DFT results

When a S substitutional on As (3-fold site) in a sheet of diarsenic tritelluride (As2Te3) (12.5% S) is calculated with hybrid DFT (HSE06) (remark: doubtful: a missing or small moment may come from starting with too little spin, or none), the vacuum work function is 5.1 eV.
We ran PBEsol+D3(BJ) on the (010) face of Cd1 Se3 Zn2 (Imm2) (12.5 Å film) and found that its EA is 4.0 eV.